Relaxed structures from a DFT study of these cases:
- W on Ga's site with added H near the interface of amorphous Al2O3 on β-Ga2O3(-201)
- W on Ga's site near the interface of amorphous Al2O3 on β-Ga2O3(-201)

They can include metastable forms and reference structures, such as a clean host or a free molecule. Learned potentials proposed many of the starting structures, and made any amorphous part.

A periodic cell (Al48Ga59HO162W, charge +2, net moment 2 μB), relaxed in r2SCAN:
271
Lattice="10.5862 0 0 0.3246 10.5813 0 0 0 25.3893" pbc="T T T"
Al 0.465 9.965 0.025
Ga 5.985 8.698 0.11
Ga 3.685 6.687 0.193
Ga 9.89 2.3 0.319
Ga 7.854 0.16 0.417
Ga 1.686 4.285 0.39
O 3.37 4.888 0.838
O 5.448 6.968 0.803
O 0.988 2.731 1.099
O 6.207 4.028 1.15
O 0.39 5.551 1.07
O 7.601 9.11 1.065
O 4.772 9.955 1.103
O 9.614 0.509 1.208
O 3.884 1.925 1.229
O 8.381 6.151 1.151
O 6.656 1.428 1.276
O 2.622 7.715 1.289
O 10.498 8.529 1.32
O 1.856 10.475 1.349
O 8.827 3.392 1.431
Ga 6.46 5.901 2.005
Ga 4.349 3.78 2.057
Ga 3.237 9.286 2.146
Ga 2.109 1.639 2.174
Ga 1.038 7.215 2.213
Ga 8.705 8.055 2.177
Ga 5.111 0.776 2.368
Ga 7.268 2.908 2.448
Ga 9.367 4.979 2.442
Ga 10.867 10.158 2.642
O 4.948 5.309 3.14
O 2.781 3.212 3.189
O 9.898 6.739 3.248
O 7.149 7.358 3.166
O 3.352 0.379 3.277
O 5.504 2.521 3.317
O 7.66 4.643 3.348
O 2.074 6.082 3.427
O 4.298 8.209 3.448
O 1.499 8.879 3.423
O 9.288 9.471 3.475
O 0.669 1.168 3.573
O 8.287 1.774 3.616
O 10.491 3.978 3.574
O 6.441 10.265 3.558
Ga 3.8 6.508 3.95
Ga 1.639 4.402 3.964
Ga 6.018 8.517 4.02
Ga 9.937 2.327 4.124
Ga 7.798 0.093 4.169
H 1.519 1.591 4.937
Ga 3.388 0.301 5.095
Ga 5.436 2.611 5.145
Ga 9.746 6.887 5.107
Ga 7.551 4.78 5.182
Ga 1.368 8.949 5.253
O 9.258 5.209 5.714
O 0.842 7.27 5.736
O 4.92 0.968 5.78
O 2.051 1.543 5.791
O 7.087 3.09 5.762
O 3.074 9.355 5.784
O 1.519 4.471 5.878
O 6.421 5.971 5.947
O 3.675 6.565 5.877
O 8.604 8.05 5.942
O 5.87 8.702 5.913
O 7.699 0.257 6.017
O 9.905 2.389 6.003
O 4.282 3.813 5.964
O 10.782 10.15 6.01
Ga 8.085 2.011 7.027
W 2.701 3.255 6.967
Ga 10.211 4.146 6.98
Ga 4.913 5.419 6.983
Ga 1.898 6.266 6.95
Ga 7.08 7.477 6.981
Ga 4.124 8.304 6.971
Ga 9.223 9.544 7.009
Ga 6.29 10.444 7.008
Ga 0.392 1.056 7.103
O 9.291 0.76 8.039
O 6.545 1.422 8.022
O 0.943 2.817 7.971
O 8.727 3.544 8.026
O 3.132 5.012 7.981
O 0.368 5.607 7.979
O 5.302 7.104 8
O 2.543 7.749 7.981
O 7.478 9.204 8.011
O 4.738 9.849 7.986
O 1.577 0.024 8.191
O 3.745 2.106 8.2
O 5.901 4.28 8.207
O 8.114 6.382 8.202
O 10.294 8.475 8.208
Ga 3.266 0.405 8.825
Ga 5.439 2.615 8.848
Ga 7.576 4.745 8.835
Ga 9.799 6.807 8.814
Ga 1.388 8.928 8.8
Ga 9.174 0.908 9.918
Ga 0.779 3.038 9.896
Ga 2.979 5.16 9.899
Ga 5.171 7.258 9.886
Ga 7.344 9.359 9.891
O 2.508 3.445 10.342
O 0.317 1.334 10.367
O 4.683 5.573 10.417
O 6.875 7.667 10.413
O 9.047 9.788 10.406
O 5.847 -0.001 10.601
O 3.119 0.635 10.64
O 8.011 2.126 10.625
O 10.2 4.247 10.602
O 1.811 6.353 10.639
O 3.994 8.458 10.603
O 1.256 9.093 10.639
O 5.28 2.767 10.673
O 7.462 4.888 10.683
O 9.67 6.982 10.662
Ga 1.346 0.278 11.649
Ga 6.472 1.527 11.683
Ga 3.526 2.414 11.683
Ga 8.655 3.662 11.68
Ga 5.693 4.534 11.738
Ga 0.25 5.772 11.701
Ga 7.885 6.63 11.731
Ga 2.448 7.879 11.679
Ga 10.082 8.732 11.683
Ga 4.641 9.985 11.663
O 1.965 1.826 12.613
O 10.695 10.294 12.618
O 4.725 1.169 12.721
O 6.92 3.294 12.743
O 4.106 3.969 12.651
O 6.313 6.073 12.703
O 8.525 8.172 12.664
O 2.874 9.613 12.674
O 7.527 0.432 12.822
O 9.72 2.568 12.804
O 1.306 4.669 12.818
O 9.116 5.408 12.768
O 0.687 7.535 12.784
O 5.693 8.898 12.821
O 3.467 6.84 12.927
Ga 9.214 0.902 13.37
Ga 0.811 3.009 13.408
Ga 7.369 9.346 13.437
Ga 2.955 5.159 13.473
Ga 5.153 7.274 13.488
Al 4.666 1.207 14.539
Al 2.79 9.735 14.454
Al 6.884 3.381 14.555
Al 9.133 5.497 14.608
Al 0.561 7.644 14.616
O 4.454 10.143 14.932
O 6.298 1.755 14.99
O 1.293 0.261 15.133
O 8.549 3.871 15.062
O 0.189 5.97 15.102
O 9.08 0.986 15.192
O 0.734 2.929 15.224
O 5.66 4.536 15.204
O 2.166 8.236 15.161
O 3.52 2.314 15.349
O 2.875 5.054 15.27
O 8.003 6.682 15.306
O 5.324 7.375 15.321
O 7.261 9.493 15.264
O 9.98 8.761 15.394
Al 6.429 6.075 15.931
Al 1.85 1.723 16.016
Al 7.298 0.682 16.128
Al 4.059 3.898 16.104
Al 9.635 2.74 16.225
Al 5.556 9.056 16.178
Al 10.491 10.358 16.184
Al 8.454 8.299 16.433
Al 1.353 5.157 16.455
Al 2.341 8.312 16.977
O 5.636 0.139 17.054
O 0.107 1.382 17.123
O 7.964 2.269 17.057
O 10.467 4.183 17.186
O 8.719 10.208 17.242
O 1.494 6.786 17.339
O 6.742 8.081 17.339
O 3.948 9.056 17.261
O 2.643 4.171 17.43
O 6.933 5.244 17.392
O 1.036 9.464 17.448
O 2.604 1.042 17.546
O 5.09 3.515 17.662
O 9.304 7.193 17.699
Al 4.09 0.15 17.922
Al 6.971 3.406 18.096
Al 1.078 0.433 18.286
Al 8.209 5.939 18.366
Al 3.809 4.117 18.723
Al 0.318 7.421 18.683
Al 7.787 0.534 18.829
Al 10.21 4.102 18.921
O 8.458 4.25 18.994
Al 6.622 8.266 19.115
O 6.621 1.91 19.166
O 10.695 5.748 19.552
O 2.103 7.908 19.614
O 4.365 0.444 19.67
O 4.176 5.564 19.658
O 7.478 6.802 19.721
O 4.922 8.338 19.719
O 7.537 9.63 19.715
O 9.135 0.684 19.904
O 0.458 2.868 19.856
O 10.299 8.584 19.921
O 1.162 0.171 19.956
O 3.489 2.939 20.001
Al 3.604 7.175 20.111
Al 5.21 2.063 20.274
Al 1.938 3.068 20.809
Al 1.232 9.103 20.841
Al 4.406 9.711 20.794
Al 10.529 1.274 20.896
Al 9.056 9.598 20.859
O 5.818 3.722 20.963
Al 5.035 5.303 21.329
Al 0.331 5.829 21.296
Al 7.988 6.494 21.391
O 1.666 4.663 21.659
O 9.25 5.245 21.847
O 4.081 6.859 21.804
O 2.907 9.427 21.768
O 1.571 1.825 21.948
O 8.647 8.032 21.918
O 10.601 10.24 21.931
O 5.403 1.479 21.978
O 0.914 7.33 22
O 6.41 6.243 22.08
O 5.526 9.32 22.099
O 9.498 2.212 22.245
O 8.145 10.528 22.345
Al 6.155 0.069 22.742
Al 5.613 3.145 22.743
O 4.3 4.418 22.767
Al 5.481 7.639 22.819
Al 8.9 3.745 22.886
Al 2.657 4.774 23.146
Al 9.267 0.65 23.204
O 7.201 3.715 23.482
Al 3.104 9.413 23.549
Al 1.741 1.728 23.663
Al 0.978 7.386 23.729
Al 8.624 8.323 23.655
O 6.921 7.974 23.997
O 3.05 0.535 24.104
O 2.07 3.416 24.139
O 2.177 6.125 24.229
O 9.864 7.071 24.24
O 4.261 8.149 24.198
O 1.531 8.962 24.281
O 0.244 1.047 24.374
O 5.273 2.438 24.404
O 9.756 4.147 24.424
O 9.412 9.75 24.43
O 6.196 10.51 24.506
O 8.261 1.693 24.696
Al 4.489 0.993 25.112
Al 6.826 2.902 25.113
Al 9.578 5.684 25.276

A periodic cell (Al48Ga59HO162W, charge +2, net moment 2 μB), relaxed in r2SCAN:
271
Lattice="10.5862 0 0 0.3246 10.5813 0 0 0 25.3893" pbc="T T T"
Al 0.454 9.949 0.007
Ga 5.967 8.672 0.119
Ga 3.669 6.669 0.188
Ga 9.878 2.269 0.324
Ga 7.828 0.137 0.394
Ga 1.665 4.263 0.388
O 3.348 4.874 0.84
O 5.426 6.94 0.827
O 0.973 2.712 1.108
O 0.373 5.53 1.073
O 7.582 9.089 1.065
O 4.761 9.948 1.106
O 9.588 0.481 1.183
O 3.875 1.92 1.237
O 6.174 4.02 1.18
O 8.364 6.135 1.159
O 6.651 1.42 1.268
O 2.612 7.692 1.288
O 10.476 8.503 1.302
O 1.847 10.447 1.31
O 8.793 3.385 1.404
Ga 4.326 3.753 2.031
Ga 6.435 5.872 2.036
Ga 3.206 9.284 2.134
Ga 2.074 1.61 2.206
Ga 1.014 7.198 2.195
Ga 8.678 8.02 2.171
Ga 5.093 0.761 2.375
Ga 9.35 4.952 2.45
Ga 7.275 2.875 2.459
Ga 10.841 10.123 2.611
O 2.781 3.211 3.209
O 4.885 5.268 3.21
O 9.875 6.712 3.247
O 7.112 7.341 3.178
O 3.329 0.393 3.279
O 5.525 2.485 3.328
O 7.637 4.629 3.359
O 2.032 6.068 3.418
O 4.281 8.223 3.434
O 1.491 8.847 3.394
O 0.642 1.081 3.505
O 9.276 9.425 3.464
O 8.31 1.755 3.625
O 10.467 3.931 3.575
O 6.445 10.262 3.557
Ga 3.741 6.55 3.916
Ga 1.6 4.385 3.955
Ga 5.994 8.527 4.026
Ga 7.814 0.068 4.158
Ga 9.998 2.249 4.151
H 4.186 4.265 4.912
Ga 3.223 0.461 5.105
Ga 5.586 2.456 5.146
Ga 9.748 6.894 5.105
Ga 7.562 4.784 5.198
Ga 1.368 8.962 5.221
O 9.266 5.218 5.725
O 0.849 7.281 5.719
O 4.872 0.936 5.786
O 7.144 3.084 5.787
O 4.374 3.83 5.769
O 3.058 9.418 5.76
O 1.517 4.468 5.876
O 3.665 6.554 5.866
O 8.611 8.06 5.944
O 5.86 8.699 5.92
O 7.69 0.253 6.005
O 2.079 1.656 5.991
O 9.902 2.383 6.013
O 6.426 5.973 5.968
O 10.781 10.154 5.986
Ga 1.904 6.291 6.936
Ga 0.449 1.071 7.036
Ga 8.142 2.003 7.043
W 2.662 3.224 6.974
Ga 10.235 4.153 6.991
Ga 4.927 5.491 7.043
Ga 7.093 7.497 6.982
Ga 4.114 8.373 6.957
Ga 9.238 9.56 7.008
Ga 6.286 10.445 7.006
O 9.325 0.754 8.03
O 6.574 1.425 8.007
O 0.91 2.867 7.999
O 8.743 3.558 8.039
O 3.177 4.994 7.956
O 0.395 5.638 7.976
O 5.297 7.149 8.007
O 2.554 7.771 7.963
O 7.481 9.214 8.01
O 4.733 9.886 8
O 1.578 0.045 8.211
O 3.791 2.163 8.213
O 5.915 4.286 8.177
O 8.126 6.4 8.205
O 10.307 8.49 8.205
Ga 3.263 0.461 8.826
Ga 7.591 4.759 8.829
Ga 9.815 6.824 8.813
Ga 1.4 8.948 8.801
Ga 5.489 2.618 8.851
Ga 9.192 0.912 9.906
Ga 0.78 3.048 9.905
Ga 2.986 5.164 9.895
Ga 5.175 7.278 9.897
Ga 7.352 9.371 9.891
O 2.513 3.456 10.345
O 0.322 1.345 10.389
O 4.694 5.58 10.395
O 6.882 7.679 10.414
O 9.055 9.796 10.405
O 5.854 0.011 10.601
O 3.126 0.654 10.647
O 8.022 2.128 10.619
O 10.203 4.261 10.61
O 1.821 6.36 10.632
O 3.995 8.471 10.609
O 1.262 9.099 10.642
O 5.297 2.778 10.67
O 7.464 4.895 10.676
O 9.677 6.991 10.662
Ga 1.351 0.288 11.659
Ga 6.484 1.535 11.684
Ga 3.531 2.422 11.684
Ga 8.661 3.668 11.678
Ga 5.701 4.541 11.731
Ga 0.255 5.781 11.703
Ga 7.892 6.638 11.729
Ga 2.451 7.888 11.681
Ga 10.087 8.74 11.683
Ga 4.647 9.999 11.663
O 1.974 1.836 12.623
O 4.114 3.98 12.643
O 10.702 10.296 12.626
O 4.732 1.179 12.722
O 6.928 3.301 12.742
O 6.314 6.083 12.694
O 8.531 8.18 12.663
O 2.878 9.623 12.677
O 7.535 0.438 12.823
O 9.724 2.576 12.809
O 1.312 4.678 12.819
O 9.116 5.416 12.769
O 0.693 7.538 12.783
O 5.699 8.907 12.819
O 3.472 6.846 12.923
Ga 9.221 0.909 13.371
Ga 0.816 3.019 13.412
Ga 7.374 9.352 13.437
Ga 2.962 5.166 13.473
Ga 5.157 7.282 13.485
Al 4.669 1.211 14.54
Al 2.792 9.74 14.457
Al 6.886 3.385 14.554
Al 9.134 5.5 14.608
Al 0.563 7.646 14.616
O 4.457 10.147 14.932
O 6.301 1.758 14.989
O 1.295 0.266 15.136
O 8.55 3.874 15.063
O 0.19 5.971 15.101
O 9.084 0.99 15.193
O 0.738 2.936 15.228
O 5.661 4.539 15.201
O 2.168 8.238 15.161
O 3.522 2.317 15.349
O 2.878 5.058 15.269
O 8.003 6.686 15.304
O 5.324 7.379 15.318
O 7.262 9.496 15.264
O 9.982 8.763 15.394
Al 6.429 6.079 15.931
Al 1.853 1.727 16.019
Al 7.3 0.684 16.128
Al 4.061 3.901 16.103
Al 9.634 2.741 16.225
Al 5.556 9.059 16.177
Al 10.493 10.36 16.185
Al 8.456 8.3 16.434
Al 1.351 5.155 16.453
Al 2.34 8.312 16.977
O 5.638 0.14 17.056
O 0.108 1.385 17.125
O 7.963 2.268 17.058
O 10.464 4.184 17.186
O 8.718 10.207 17.24
O 1.494 6.785 17.338
O 6.74 8.079 17.336
O 3.948 9.057 17.261
O 2.64 4.168 17.428
O 6.934 5.243 17.389
O 1.038 9.466 17.447
O 2.605 1.044 17.549
O 5.089 3.517 17.661
O 9.303 7.19 17.698
Al 4.091 0.15 17.924
Al 6.968 3.403 18.096
Al 1.078 0.434 18.287
Al 8.21 5.935 18.363
Al 3.805 4.111 18.722
Al 0.317 7.414 18.685
Al 7.781 0.53 18.829
Al 10.206 4.095 18.92
O 8.455 4.246 18.994
Al 6.617 8.26 19.113
O 6.616 1.908 19.168
O 10.692 5.74 19.551
O 2.098 7.902 19.616
O 4.364 0.437 19.674
O 4.169 5.556 19.663
O 7.474 6.796 19.718
O 4.917 8.33 19.722
O 7.531 9.624 19.711
O 9.13 0.678 19.9
O 0.456 2.86 19.853
O 10.293 8.577 19.921
O 1.159 0.165 19.956
O 3.487 2.933 20.001
Al 3.598 7.167 20.115
Al 5.209 2.058 20.281
Al 1.935 3.057 20.808
Al 1.225 9.098 20.84
Al 4.402 9.704 20.796
Al 10.522 1.267 20.895
Al 9.049 9.592 20.858
O 5.814 3.714 20.973
Al 5.027 5.293 21.333
Al 0.324 5.814 21.295
Al 7.982 6.483 21.387
O 1.66 4.649 21.66
O 9.241 5.234 21.845
O 4.074 6.852 21.809
O 2.902 9.416 21.768
O 1.567 1.814 21.947
O 8.635 8.023 21.918
O 10.593 10.232 21.928
O 5.394 1.473 21.987
O 0.903 7.314 21.998
O 6.404 6.234 22.076
O 5.517 9.312 22.106
O 9.491 2.205 22.24
O 8.134 10.527 22.332
Al 6.149 0.062 22.745
Al 5.609 3.139 22.756
O 4.293 4.41 22.774
Al 5.476 7.628 22.82
Al 8.893 3.735 22.889
Al 2.647 4.756 23.149
Al 9.254 0.641 23.198
O 7.196 3.712 23.497
Al 3.099 9.399 23.549
Al 1.736 1.711 23.662
Al 0.965 7.367 23.725
Al 8.612 8.298 23.656
O 6.909 7.953 24.005
O 3.049 0.521 24.103
O 2.063 3.398 24.142
O 2.166 6.109 24.228
O 9.852 7.049 24.24
O 4.258 8.135 24.206
O 1.522 8.944 24.27
O 0.236 1.031 24.366
O 5.271 2.43 24.415
O 9.756 4.135 24.422
O 9.398 9.73 24.415
O 6.199 10.498 24.511
O 8.253 1.676 24.682
Al 4.484 0.982 25.119
Al 6.827 2.888 25.129
Al 9.561 5.664 25.28

A periodic cell (Al48Ga59HO162W, charge +2, net moment 2 μB), relaxed in r2SCAN:
271
Lattice="10.5862 0 0 0.3246 10.5813 0 0 0 25.3893" pbc="T T T"
Al 0.467 9.943 0.012
Ga 5.981 8.678 0.115
Ga 3.687 6.66 0.194
Ga 9.891 2.267 0.324
Ga 7.841 0.14 0.404
Ga 1.691 4.25 0.398
O 3.373 4.863 0.834
O 5.45 6.945 0.798
O 0.989 2.698 1.098
O 0.395 5.522 1.071
O 7.6 9.087 1.057
O 4.774 9.941 1.109
O 9.603 0.478 1.182
O 3.89 1.907 1.23
O 6.21 4.013 1.154
O 8.387 6.135 1.153
O 6.662 1.417 1.274
O 2.623 7.691 1.277
O 10.492 8.499 1.305
O 1.86 10.437 1.312
O 8.823 3.38 1.412
Ga 6.462 5.88 2.007
Ga 4.356 3.755 2.054
Ga 3.227 9.27 2.14
Ga 2.091 1.599 2.197
Ga 1.04 7.192 2.203
Ga 8.698 8.024 2.168
Ga 5.097 0.774 2.384
Ga 9.379 4.947 2.447
Ga 7.283 2.885 2.458
Ga 10.854 10.121 2.614
O 4.949 5.295 3.138
O 2.794 3.186 3.183
O 9.899 6.713 3.245
O 7.138 7.349 3.167
O 3.336 0.38 3.283
O 5.519 2.512 3.323
O 7.667 4.632 3.344
O 2.073 6.061 3.418
O 4.288 8.196 3.441
O 1.499 8.841 3.395
O 0.658 1.077 3.511
O 9.281 9.437 3.466
O 8.324 1.765 3.614
O 10.503 3.938 3.576
O 6.446 10.264 3.552
Ga 1.652 4.373 3.944
Ga 3.795 6.494 3.935
Ga 6.002 8.525 4.002
Ga 7.809 0.088 4.143
Ga 10.012 2.259 4.13
Ga 3.233 0.463 5.109
Ga 9.746 6.896 5.095
Ga 5.425 2.634 5.156
Ga 7.56 4.778 5.175
Ga 1.375 8.962 5.218
O 9.26 5.222 5.72
O 0.842 7.287 5.729
O 4.862 0.999 5.778
O 7.092 3.096 5.764
O 3.052 9.429 5.779
O 1.512 4.473 5.857
O 6.437 5.98 5.946
O 3.66 6.596 5.874
O 8.61 8.055 5.946
O 5.863 8.713 5.904
O 7.69 0.256 5.995
O 2.074 1.633 6.037
O 9.884 2.387 5.996
O 4.318 3.864 5.958
O 10.783 10.146 5.996
W 2.651 3.251 6.923
Ga 1.902 6.299 6.93
Ga 4.117 8.342 6.928
Ga 0.431 1.069 7.033
Ga 8.11 2.014 6.993
Ga 10.216 4.155 6.97
Ga 4.923 5.42 6.955
Ga 7.08 7.493 6.969
Ga 9.226 9.561 6.995
Ga 6.274 10.462 6.95
O 9.305 0.761 8.018
O 6.565 1.418 8.005
O 0.863 2.866 7.985
O 8.733 3.554 8.037
O 3.137 5.016 7.971
O 0.385 5.634 7.981
O 5.294 7.123 7.983
O 2.553 7.765 7.989
O 7.468 9.22 7.996
O 4.74 9.881 7.982
O 1.565 0.055 8.242
O 5.909 4.306 8.235
O 8.117 6.409 8.213
O 10.292 8.501 8.217
O 3.721 2.22 8.365
Ga 3.271 0.421 8.824
Ga 5.51 2.621 8.847
Ga 7.591 4.766 8.827
Ga 9.806 6.83 8.806
Ga 1.389 8.949 8.794
H 2.991 2.936 9.496
Ga 0.646 3.06 9.837
Ga 2.965 5.28 9.832
Ga 9.163 0.908 9.883
Ga 5.174 7.279 9.856
Ga 7.336 9.374 9.863
O 2.504 3.446 10.234
O 0.291 1.362 10.39
O 4.66 5.599 10.412
O 6.865 7.689 10.415
O 9.032 9.803 10.41
O 5.846 0.009 10.612
O 8.011 2.135 10.619
O 10.18 4.284 10.622
O 1.79 6.371 10.649
O 3.989 8.466 10.601
O 1.254 9.106 10.644
O 3.13 0.663 10.657
O 5.272 2.768 10.687
O 7.453 4.9 10.685
O 9.663 7 10.663
Ga 1.342 0.291 11.641
Ga 6.494 1.525 11.685
Ga 8.635 3.675 11.696
Ga 5.689 4.544 11.719
Ga 0.226 5.806 11.728
Ga 7.873 6.647 11.723
Ga 2.442 7.902 11.689
Ga 10.072 8.749 11.677
Ga 4.648 9.971 11.661
Ga 3.588 2.359 11.807
O 1.959 1.853 12.601
O 4.091 3.984 12.631
O 10.7 10.302 12.62
O 6.914 3.299 12.747
O 6.303 6.077 12.696
O 8.525 8.178 12.667
O 2.876 9.627 12.676
O 7.534 0.436 12.831
O 4.749 1.154 12.769
O 9.714 2.58 12.808
O 1.319 4.664 12.774
O 9.107 5.42 12.776
O 0.684 7.542 12.79
O 5.695 8.899 12.827
O 3.462 6.851 12.927
Ga 9.221 0.908 13.375
Ga 0.801 3.027 13.412
Ga 7.371 9.349 13.445
Ga 2.944 5.175 13.472
Ga 5.151 7.275 13.494
Al 2.787 9.734 14.459
Al 4.686 1.184 14.594
Al 6.885 3.386 14.561
Al 9.127 5.503 14.616
Al 0.559 7.647 14.626
O 4.452 10.124 14.94
O 6.312 1.758 15.001
O 1.294 0.269 15.126
O 8.549 3.875 15.062
O 0.191 5.965 15.092
O 9.086 0.988 15.195
O 0.738 2.938 15.224
O 5.657 4.538 15.203
O 2.164 8.236 15.168
O 2.87 5.047 15.264
O 7.998 6.686 15.309
O 5.319 7.371 15.326
O 7.26 9.494 15.269
O 3.524 2.309 15.351
O 9.977 8.762 15.398
Al 6.427 6.076 15.94
Al 1.848 1.724 16.022
Al 7.306 0.685 16.139
Al 4.06 3.897 16.107
Al 9.634 2.743 16.23
Al 5.552 9.05 16.187
Al 10.494 10.359 16.188
Al 8.453 8.3 16.444
Al 1.351 5.152 16.458
O 5.624 0.146 17.042
Al 2.338 8.31 16.99
O 0.113 1.388 17.12
O 7.969 2.273 17.056
O 10.468 4.182 17.188
O 8.718 10.208 17.246
O 1.486 6.782 17.333
O 6.74 8.08 17.343
O 3.946 9.052 17.269
O 2.648 4.169 17.426
O 6.937 5.239 17.394
O 1.038 9.473 17.444
O 2.604 1.041 17.548
O 5.093 3.51 17.659
O 9.304 7.185 17.7
Al 4.087 0.145 17.93
Al 6.973 3.398 18.102
Al 1.076 0.437 18.294
Al 8.214 5.929 18.372
Al 3.811 4.108 18.725
Al 0.319 7.405 18.693
Al 7.791 0.523 18.844
Al 10.213 4.09 18.926
O 8.461 4.239 18.994
Al 6.623 8.255 19.125
O 6.623 1.898 19.163
O 10.697 5.734 19.553
O 2.104 7.897 19.603
O 4.369 0.433 19.673
O 4.176 5.555 19.657
O 7.481 6.791 19.724
O 4.922 8.329 19.719
O 7.542 9.618 19.716
O 0.468 2.853 19.849
O 9.148 0.674 19.898
O 10.3 8.573 19.92
O 1.171 0.158 19.958
O 3.491 2.926 19.997
Al 3.604 7.165 20.115
Al 5.214 2.054 20.279
Al 1.943 3.054 20.812
Al 1.233 9.09 20.844
Al 4.411 9.701 20.799
Al 10.535 1.26 20.904
Al 9.06 9.586 20.869
O 5.82 3.71 20.96
Al 5.035 5.29 21.331
Al 0.332 5.81 21.3
Al 7.99 6.48 21.396
O 1.668 4.646 21.66
O 9.25 5.228 21.842
O 4.084 6.847 21.803
O 2.911 9.409 21.766
O 1.575 1.809 21.948
O 8.649 8.018 21.922
O 10.604 10.225 21.927
O 5.404 1.466 21.979
O 0.916 7.314 21.993
O 6.41 6.229 22.078
O 5.534 9.307 22.098
O 9.502 2.199 22.238
O 8.146 10.528 22.328
Al 6.161 0.057 22.745
Al 5.618 3.131 22.751
O 4.3 4.4 22.763
Al 5.485 7.626 22.823
Al 8.902 3.728 22.889
Al 9.264 0.637 23.205
Al 2.658 4.752 23.151
O 7.204 3.702 23.485
Al 3.108 9.395 23.551
Al 1.746 1.707 23.665
Al 0.982 7.363 23.724
Al 8.627 8.292 23.664
O 6.922 7.955 23.997
O 3.06 0.518 24.099
O 2.074 3.394 24.14
O 2.184 6.108 24.222
O 9.869 7.042 24.236
O 4.267 8.136 24.196
O 1.531 8.942 24.265
O 0.245 1.026 24.363
O 5.28 2.42 24.406
O 9.764 4.131 24.416
O 9.412 9.727 24.413
O 6.205 10.493 24.508
O 8.263 1.673 24.682
Al 4.494 0.976 25.121
Al 6.832 2.885 25.124
Al 9.582 5.658 25.28
